Cd₂Li₄Si₂SeS₅Te₂ (No. 1) by MACE-MPA-0 (machine-learned potential) => shear sound speed (polycrystalline) 2.104 km s⁻¹, Debye temperature from elastic wave velocities 243.4 K
Al₂Ni₂PtCo (No. 99) by DFT (r2SCAN) => shear sound speed (polycrystalline) 2.848 km s⁻¹, Debye temperature from elastic wave velocities 412.4 K
Zn₃Li₃Cu₈ (No. 12) by PET-MAD-S 1.6 (machine-learned potential) => shear sound speed (polycrystalline) 2.549 km s⁻¹, Debye temperature from elastic wave velocities 369.4 K
Hg₄Cd₂Se₃S₃ (No. 1) by Stillinger-Weber (force field) => shear sound speed (polycrystalline) 1.895 km s⁻¹, Debye temperature from elastic wave velocities 211.8 K
Ni₃Pd₂ (No. 166) by DFT-PBEsol => shear sound speed (polycrystalline) 2.842 km s⁻¹, Debye temperature from elastic wave velocities 410.9 K
Al₅RuMn₂ (No. 44) by PET-OMat-S (machine-learned potential) => shear sound speed (polycrystalline) 3.489 km s⁻¹, Debye temperature from elastic wave velocities 486.2 K
Ir₂Sb₂SeS (No. 4) by PET-OMAD-S (machine-learned potential) => shear sound speed (polycrystalline) 2.824 km s⁻¹, Debye temperature from elastic wave velocities 349.8 K
RhCoLa₆C₈ (No. 2) by MACE-MPA-0 (machine-learned potential) => shear sound speed (polycrystalline) 1.900 km s⁻¹, Debye temperature from elastic wave velocities 246.4 K
RuNiCo₆Rh₄ (No. 2) by SevenNet-l3i5 (machine-learned potential) => shear sound speed (polycrystalline) 2.793 km s⁻¹, Debye temperature from elastic wave velocities 403.7 K
Al₂Hg₂Au₃AgSc₈ (No. 8) by PET-MAD-S 1.6 (machine-learned potential) => shear sound speed (polycrystalline) 2.083 km s⁻¹, Debye temperature from elastic wave velocities 255.8 K
ordered Fe₂Se₀.₅S₂.₅ (No. 5) by SevenNet-0 (machine-learned potential) (remark: doubtful: it relaxed to a cell whose proportions differ from the given one's by over 8%) => shear sound speed (polycrystalline) 2.792 km s⁻¹, Debye temperature from elastic wave velocities 381.5 K
Pt₂TaZr₃Ge₄ (No. 8) by DFT-PBEsol => shear sound speed (polycrystalline) 2.208 km s⁻¹, Debye temperature from elastic wave velocities 286.2 K